Simulation summary

AlN(10-10), with one OH on each top Al and one H on each top N, etch step *Al + *OH + HCl(g) → *Al-Cl + H2O(g) (HCl turning OH into H2O), 0.93 nm² cell
functional: r²SCAN+rVV10
remark: the surface is metastable, as it has a lower form
length of the new Al-Cl bond in the product: 2.16 Å

amorphous Al2O3 with 7.2 F per nm², etch step *AlF + HCl(g) → *AlF-Cl + H (on 1 O) (HCl splitting its H-Cl bond), at a site with one Al that starts bonded to F at 1.78, O at 1.80, O at 1.88, O at 1.88 and O at 1.88 Å, 1.11 nm² cell
functional: r²SCAN+rVV10
remark: a surface atom is also pulled from its site; one patch of a glass that a learned potential made; one site of one small amorphous model; the surface is metastable, as it has a lower form
length of the new Al-Cl bond in the product: 2.08 Å